Calculated properties

Compound, System, Method, Remark, Result
S replacing O near the interface of amorphous HfO2 on a single MoS2 layer, "3-coordinated site (all Hf) in amorphous HfO2, 1.2 Å away from interface 1", HISS, one site in one model; one charge is only metastable; includes a wider rearrangement of the stack; not converged with the cell's size; the same calculation in HSE06 missed its lab check, "trap energy above the valence band of 1L MoS2, +4/+3 transition 2.17 eV"
interstitial H atom close to the interface of amorphous Al2O3 with single-layer MoS2, "0.3 Å into monolayer MoS2 from interface 2, bonded to 1 O in charge state +1 and to 1 S in charge state -1", TASK, one site in one model; one charge is only metastable; includes a wider rearrangement of the stack; its depth differs with its charge; the same calculation in HSE06 missed its lab check, "trap energy above the valence band of 1L MoS2, +1/0 transition 4.87 eV; trap energy above the valence band of 1L MoS2, +1/-1 transition 3.37 eV"